Computed values

Crystal, Space group, System, Method, E_strain [meV atom⁻¹], Average in-plane stress (tensile positive) [GPa]
tetragonal Nb1 Ru4 Ta1 Ti2, P4/mmm, -1% biaxial strain parallel to (001), PET-OMat-S (machine-learned potential), 2.365, -2.479